Calculated properties

We ran PET-OMat-S (machine-learned potential) on Cd2HgC3N6 in C2/m (remark: doubtful: the cell and its end members may not have kept one structure) and found that its mixing enthalpy with respect to R-3m CdCN2 and R-3m HgCN2 is -1.547 meV atom⁻¹.